{"compound": "Cs₂MgI₄", "space_group": "I4/mmm", "method": "PET-OMAD-S (machine-learned potential)", "elastic constant C11 [GPa]": 25.27, "elastic constant C12 [GPa]": 4.23, "elastic constant C13 [GPa]": 6.90, "elastic constant C33 [GPa]": 24.63, "elastic constant C44 [GPa]": -0.04, "highest zone-centre vibration of the computed cell [cm⁻¹]": 185.5}
{"compound": "Ru2AlSi2", "space_group": "P-3m1", "method": "DFT-PBEsol", "remark": "doubtful: the cell is unstable against strain in DFT", "elastic constant C11 [GPa]": 291.7, "elastic constant C12 [GPa]": 130.5, "elastic constant C13 [GPa]": 136.2, "elastic constant C33 [GPa]": 392.9, "elastic constant C44 [GPa]": -19.40}
{"compound": "LaYCu₂Se₄", "space_group": "P-3m1", "method": "SevenNet-0 (machine-learned potential)", "elastic constant C11 [GPa]": 50.68, "elastic constant C12 [GPa]": 24.90, "elastic constant C13 [GPa]": 36.33, "elastic constant C33 [GPa]": 133.3, "elastic constant C44 [GPa]": -8.33}
{"compound": "MoNiAl2", "space_group": "P4mm", "method": "DFT-PBEsol", "remark": "doubtful: the cell is unstable against strain in DFT", "elastic constant C11 [GPa]": 271.4, "elastic constant C12 [GPa]": 75.52, "elastic constant C13 [GPa]": 106.2, "elastic constant C33 [GPa]": 227.0, "elastic constant C44 [GPa]": -68.87}
{"compound": "Ba3Bi2O5Se", "space_group": "P4/mmm", "method": "SevenNet-0 (machine-learned potential)", "remark": "doubtful: the cell is unstable against strain in DFT", "elastic constant C11 [GPa]": 149.9, "elastic constant C12 [GPa]": 41.54, "elastic constant C13 [GPa]": 22.60, "elastic constant C33 [GPa]": 73.26, "elastic constant C44 [GPa]": -19.57}
{"compound": "Pd2AuSn", "space_group": "Fm-3m", "method": "MACE-MPA-0 (machine-learned potential)", "elastic constant C11 [GPa]": 111.4, "elastic constant C12 [GPa]": 118.7, "elastic constant C44 [GPa]": 38.43}
{"compound": "SrCuO₆I", "space_group": "P312", "method": "AM05", "remark": "doubtful", "elastic constant C11 [GPa]": 98.51, "elastic constant C12 [GPa]": 165.0, "elastic constant C13 [GPa]": 53.63, "elastic constant C33 [GPa]": 106.2, "elastic constant C44 [GPa]": 17.62}
{"compound": "Ge₂N₂O", "space_group": "I4/mmm", "method": "DFT-PBEsol", "remark": "doubtful: the cell is unstable against strain in DFT", "elastic constant C11 [GPa]": 179.2, "elastic constant C12 [GPa]": 253.8, "elastic constant C13 [GPa]": 65.86, "elastic constant C33 [GPa]": 369.9, "elastic constant C44 [GPa]": 43.43}